DFT results

Within transition-state theory on optB88-vdW//r²SCAN+rVV10, the reaction Ru(EtCp)2 → C14H17Ru* + H* (by C-H scission; Ru(EtCp)2 = bis(ethylcyclopentadienyl)ruthenium) at a full inhibitor layer of butanoic acid (bound by nPrCOOH → C4H7O2* + ½ H2; 6.3 per nm²), less one molecule per cell, on bare Ru(0001) (1.57 nm² cell, gas at 10 Pa) (remark: not checked against measurements; an unconfirmed saddle; the inhibitors move aside, over an unknown barrier; with estimated vibrations) is found to have a k_B T² d ln k/dT for the reaction from the adsorbed state at 250 °C of 2.12 eV, a log10[k(250 °C)/s⁻¹] for the adsorbed precursor state reacting of -7.6, a common logarithm of the rate coefficient for the reverse process (per second) at 250 °C of 8.5 and a log10 of the probability of reaction per gas-surface collision at 250 °C of -20.2. Within r²SCAN+rVV10, polar orthorhombic (Pca21) HfO2 with Ce on 6.25% of the cation sites (clamped to the polar phase's (111) plane at 0% biaxial strain, in its own lowest orientation, one quasi-random Hf30Ce2O64 cell) is found to have a volume/cation of 33.64 Å3 and a mean in-plane stress (tensile positive) of 0.3 GPa. Within DFT (r2SCAN), a cobalt-for-titanium substitution (Co_{Ti}) in osbornite (titanium nitride) (remark: not checked against measurements) is found to have a trace of the relaxation volume tensor of -0.7 Å3, a m_loc (solute) of 2.0 μ_B, a change in total magnetic moment due to the defect of 2.5 μ_B, a slope of the defect formation energy versus biaxial strain in the (001) plane (tensile positive) of 20 meV/% and a formation energy change per unit tensile strain under [100] uniaxial stress of 8 meV/%. Within r²SCAN+rVV10, the reaction Si-O + HCl → Si-Cl + H-O of one molecule with one Si-O bond in Si₂₇C₁₈O₄₅H₅₄ supercell representing low-k OSG (SiCOH) with 2 terminal methyls per 3 Si (at one 1.64 Å bond picked for a low product, with the attacked Si bonded to 3 O and 1 C, and the leaving O to 2 Si at an angle of 140° to the bond, in the product) (remark: the glass is a bond-switching model) is found to have a distance of the departing oxygen atom from the attacked silicon atom of 3.82 Å, a Si–Cl distance (attacked atom to the molecule's Cl) of 2.05 Å, a distance between the Cl of the molecule and the transferred H of 3.21 Å and an internuclear distance r from the migrating H to the leaving-group O of 0.97 Å. c-CCHCHCHCH on NiAl(110) with mixed Al/Ni termination was studied in r²SCAN+rVV10//rev-vdW-DF2 (remark: the same calculation in rev-vdW-DF2 missed its lab check), where its E_f (vs. CH₄(g), H₂(g)) equals 6.66 eV. Within r²SCAN+rVV10//rev-vdW-DF2, the step in which adsorbed AlH(CH₃)₂ and adsorbed TiCl₄ react to give adsorbed AlH(CH₃)₂Cl and adsorbed TiCl₃ on Al-terminated Al₃Ti(110) (remark: the same calculation in rev-vdW-DF2 missed its lab check; may include the slab's own magnetism; the program warned about an electronic state) is found to have an activation barrier from reactants adsorbed at infinite separation of 0.50 eV. Within RPBE, the asymmetric Σ11 CSL [11̄0] tilt boundary joining the (441) and (2̄2̄5) planes of two fcc silver grains (remark: not checked against measurements; a lower structure may exist; the work of separation may be too high; may not be converged; may depend on the cell's size) is found to have a work of separation per unit area of 1.00 J/m^2. the gas-phase DEA reaction RhF(CO)₂ + e⁻ → Rh(CO)₂⁻ + F was studied in CCSD(T)//ωB97X-D3(BJ) (remark: not checked against measurements), where its thermochemical onset at 0 K equals 2.26 eV. Within RPBE, a Si dangling bond (backed by two O and one Si) near the interface of SiO2 on Si(110) (1.4 Å into the amorphous SiO2 from interface 1, total charge 0, reaction: Si-H + HF → Si-F + H2) (remark: one path at one site in one model; not checked against measurements) is found to have a relative energy of the initial configuration (zero: neutral passivated defect alone + gaseous HF) of 0.09 eV, a relative energy of the transition structure (zero: neutral passivated defect alone + gaseous HF) of 1.57 eV and a ΔE of reaction, isolated reactants to isolated products of -1.18 eV. Within transition-state theory on HSE06-D3(BJ)//r²SCAN+rVV10, the reaction O-H* + CoCp2 → O-Co(C5H5)* + CpH (CoCp2 = bis(cyclopentadienyl)cobalt) on methylated amorphous SiO₂ with 2.8 × 10¹⁴ Si-CH₃/cm² and 1.4 × 10¹⁴ OH/cm² (SiOCH model) (surface cell area 1.45 nm², p = 10 Pa) (remark: r2SCAN+rVV10 missed its lab check on sticking probabilities; a spin crossing wasn't calculated; its electronic state is in doubt; one patch of a glass that a learned potential made; the slab may have a lower form) is found to have a log10 of the site-normalized net reaction rate in s⁻¹ at 150 °C, with competing channels neglected of -5.0, a log10 of the site-normalized net reaction rate in s⁻¹ at 250 °C, with competing channels neglected of -4.1, a log10 of the site-normalized net reaction rate in s⁻¹ at 350 °C, with competing channels neglected of -3.4 and a log10 of the site-normalized net reaction rate in s⁻¹ at 450 °C, with competing channels neglected of -2.9. Within DFT (r2SCAN), a Ga atom (bonded to 4 O; 3.93 Å from the defect) at an O vacancy holding one H (charge +1; as H on metal; the missing O was bonded to 4 Zn; nearest metals Zn at 1.8 Å, Zn at 2.0 Å, Zn at 2.5 Å, Zn at 3.0 Å and Ga at 3.0 Å) in amorphous Ga-Zn oxide (Ga:Zn = 1:2) (remark: such values missed their lab check; a learned potential made the glass) is found to have a ⁷¹Ga C_Q of -13.5 MHz and a quadrupolar asymmetry parameter η_Q of 0.73. the surface reaction MoO₂(C₂H₅)F(ads) + H(ads) → MoO₂F(ads) + C₂H₆(ads) on Mo(110) was studied in RPBE//rev-vdW-DF2 (remark: the saddle is only one stage's, and another may be higher; DFT didn't follow the whole path), where its activation barrier from reactants adsorbed at infinite separation equals 0.50 eV. An Al atom (bonded to 12 Ti at 2.84 to 3.14 Å; 4.1 Å into the electrode from the electrode's outer plane) in a stack of Ti₃AlC(001)/amorphous HfO₂/Ti₃AlC(001) was studied in r²SCAN ΔSCF (remark: atoms' shifts narrowly missed their lab check; one small model of the interface; the stack's own moments are left out), where its Al 2p CEBE (zero at E_F, scale calibrated to one measured line) equals 72.15 eV. Shear displacement of 1/2[11̄0] across the (111) slip plane in ZnS (zinc sulfide) (space group F4̄3m, no. 216) (shuffle-type slip, both in-plane axes shortened by 2%) was studied in HSE06 on r²SCAN geometries (remark: not checked against measurements), where its γ_us (normal relaxation only) equals 914 mJ/m². The band of the symmetric N-H stretch of weakly hydrogen-bonded NH2 bonded to Si (the higher in wavenumber of 2 such; 3 modes per cell) at the reacting site after the step N-H* + MoCl5 → N-MoCl4* + HCl on β-Si₃N₄(0001) functionalized with NH₂ at 6.0/nm² and NH at 6.0/nm² (cell area 1.5 nm²) was studied in DFT-PBEsol (remark: such values missed their lab check in r2SCAN+rVV10; the product may have lower forms), where its intensity-weighted band center in the harmonic approximation equals 3405 cm⁻¹. LuNiB4 (space group Pbam) (r2SCAN structure, axes c < a < b) was studied in HSE06 + Boltzmann transport with a constant mean free path (remark: the same calculation in r2SCAN missed its lab check; the mean Hall coefficient's sign depends on the scattering that is assumed; so anisotropic that a polycrystal's value can lie far from the mean), where its normal Hall coefficient at 295 K (low field along a, negative for n-type conduction) equals -3.64 ×10⁻¹⁰ m³/C, its ordinary R_H at 295 K (H ∥ b, low-field limit, negative if electron-like) equals -3.88 ×10⁻¹⁰ m³/C, its ordinary part of the weak-field Hall coefficient at 295 K for H//c (R_H < 0 if electron-like) equals 1.75 ×10⁻¹⁰ m³/C and its orientationally averaged weak-field ordinary Hall coefficient at 295 K equals -1.92 ×10⁻¹⁰ m³/C.